Task: estimate the hybrid DFT (HSE06) result for Al$_4$CSO$_3$ (Cmc2$_1$).
Answer: avg. distance from S to its 3 NNs 2.328 Å

Q: What does r²SCAN+D3(BJ) give for Al$_2$SeSH$_2$ (P1)?
A: The avg. distance from S to its 3 NNs is 2.317 Å.

Task: estimate the hybrid DFT (HSE06) result for Cu$_4$K$_4$Se$_3$S (Imm2).
Answer: avg. distance from S to its 3 NNs 2.329 Å

Task: estimate the rVV10 result for Sn4Te4SSe3 (Cm).
Answer: avg. distance from S to its 3 NNs 2.721 Å and avg. distance from Te to its 3 NNs 3.081 Å

Task: estimate the r²SCAN+D3(BJ) result for TiHf$_2$Se$_5$S (Cm).
Answer: avg. distance from S to its 3 NNs 2.471 Å and avg. distance from Se to its 3 NNs 2.636 Å

Task: estimate the DFT (r2SCAN) result for Cd$_2$PbSe$_2$S (Cm).
Answer: avg. distance from S to its 3 NNs 2.528 Å and avg. distance from Se to its 3 NNs 2.714 Å